Simulation summary

Crystal; Symmetry; Case; Theory; Remark; Result
NiAl; Pm-3m; Ta on Ni's site; PBEsol on r2SCAN geometries; not checked against measurements; solution energy of Ta relative to bulk Ta and bulk Ni 2.97 eV
bare Cu(111); -; (2,4-dimethylpentadienyl)(ethylcyclopentadienyl)ruthenium adsorbed, 0.88 nm² cell; r2SCAN+rVV10; crowded by its periodic images; "change in the cell's dipole moment on adsorption (positive if its positive end points outward) 0.63 e Å; ΔΦ -1.29 eV; zero-point energy (ZPE) contribution to the adsorption energy -0.05 eV; ΔS_ads (harmonic, 250 °C, 1 bar) -181 J/(mol K)"
bare Rh(111) slab; -; F atom (bonded to 2 Rh of the surface) of reacted NF3 (split into N (on Rh) and 3 × F (on Rh)), at a coverage of 1.01/nm²; RPBE ΔSCF on r2SCAN+rVV10 geometries; "not checked against measurements; other products may be lower"; ΔBE(F 1s) vs. F bonded to N in NF3(g) (adsorbate-free surface work function Φ added) -7.14 eV
SiF3CH3(a) → SiF2CH3(a) + F(a) on the (110) face of CsCl-prototype RuSi terminated by both Ru and Si; -; -; optB88-vdW//rev-vdW-DF2; not checked against measurements; ΔEr (each adsorbed species calculated separately) -0.08 eV